Calculated properties

A-lanthanum sesquioxide, Ti substitutional on La, net spin 1 μB at charge 0 and 0 μB at charge -1, in a metastable form at charge -1 by DFT-r2SCAN (remark: the host also self-traps holes; such energies were too low in their lab check) -> vertical emission energy if radiative (hole capture at charge -1) 3.29 eV
amorphous InZnO_x (In/Zn = 1/2), Zn atom (bonded to 5 O; 3.94 Å from the defect) at an O vacancy holding two H (charge 0; as two H on metals; the missing O was bonded to 1 In and 3 Zn; nearest metals Zn at 1.9 Å, Zn at 2.0 Å, In at 2.1 Å, Zn at 2.7 Å and Zn at 2.9 Å) by DFT-r2SCAN (remark: not checked against measurements; a learned potential made the glass; with the core hole its sign may differ) -> initial-state Zn 1s binding-energy shift (relative to its element's mean in the defect-free film) -0.47 eV, initial-state Zn 1s binding-energy shift (relative to the same atom without the defect) -0.12 eV
first transition state in the aqueous cleavage of the Ga-O bond of Ga(OH)2(H2O)-OGa(OH)2(H2O) (a cluster model of Ga2O3) by NH2OH (by its O), 3 further explicit waters, etchant at 1 mol/L, a path on which the metal first binds the new group; at this point: Ga-O forms and H transfer by ωB97M-V/SMD//B3LYP-D4 -> Ga-O Wiberg bond order (bond to the leaving group) 0.46, intrinsic atomic orbital charge on the leaving O -0.83 e
the product complex of the gas-phase ligand exchange Ni(acac)2 + Al(CH3)3 → Ni(acac)(CH3) + Al(acac)(CH3)2, triplet; acac: acetylacetonate by ωB97X-D3(BJ) (remark: a ground state's spin is unsure) -> entropy at 298 K and 1 bar relative to the separated reactants -192.7 J/(mol K)
initial complex formed between BCl<sub>2</sub>NH<sub>2</sub> and NH<sub>3</sub> in the gas phase before protolytic cleavage to BCl(NH<sub>2</sub>)<sub>2</sub> and HCl, singlet by ωB97X-D3(BJ) -> entropy at 298 K and 1 bar relative to the separated reactants -144.0 J/(mol K), total Hirshfeld charge on the first reactant's atoms -0.40 e
ligand exchange [Si(C<sub>3</sub>H<sub>2</sub>O<sub>4</sub>)(OH)<sub>4</sub>]²⁻ + C<sub>3</sub>H<sub>4</sub>O<sub>4</sub> → [Si(C<sub>3</sub>H<sub>2</sub>O<sub>4</sub>)<sub>2</sub>(OH)<sub>2</sub>]²⁻ + 2 H<sub>2</sub>O in water, ligand, in any protonation state: malonate by ωB97M-V/SMD//B3LYP-D4 with 12 explicit outer waters plus a DLPNO-CCSD(T) correction found without them (remark: not checked against measurements, and ωB97M-V/SMD's mean absolute error on binding constants is 2.5 log units; a species often fell apart among outer waters) -> log10 of the equilibrium constant at 25 °C 7.2
the reaction N2H4* → 2 NH2* on Ru(0001) precovered with 1.9 (MeCp) per nm², 1.59 nm² cell by rev-vdW-DF2 (remark: this method missed its lab check on clean surfaces' barriers) -> activation barrier from the adsorbed reactant 0.30 eV, reverse activation barrier from the separately adsorbed products 2.19 eV
a-HfO<sub>2</sub> (6.7 F/nm²), Cl atom (bonded to Mo; one of 2 alike) of intact adsorbed MoO2Cl2, coverage 0.84 per nm² by HSE06 ΔSCF on r²SCAN+rVV10 geometries (remark: its lab check passed, but had no case like this; one small patch, and a learned potential made the glass; the surface is metastable, as it has a lower form; at best metastable, as a reacted form is lower; less sure, as electrons probably drifted into a level that the hole pulls down) -> core-level Cl 2p3/2 binding energy (from the vacuum level of the adsorbate-free surface, calibrated to one measured line) 206.14 eV